Compound; System; Theory; Remark; Molar reaction enthalpy ΔrH at T = 298 K [kJ mol⁻¹]; Molar Gibbs energy change on reaction at 100 °C and a pressure of 1 bar [kJ mol⁻¹]; Molar Gibbs energy change on reaction at 200 °C and a pressure of 1 bar [kJ mol⁻¹]; Molar Gibbs energy change on reaction at 300 °C and a pressure of 1 bar [kJ mol⁻¹]; Molar Gibbs energy change on reaction at 400 °C and a pressure of 1 bar [kJ mol⁻¹]
gas-phase reaction CoCp2 + C6H5OH → Co(OC6H5)Cp + CpH; "second reactant: a molecular model of a phenolic hydroxyl; surface modeled: an oxidised carbon mask, or a resist"; ωB97M-V//ωB97X-D3(BJ); "not checked against measurements; a ground state's spin is unsure"; 70.5; 60.1; 58.0; 56.1; 54.3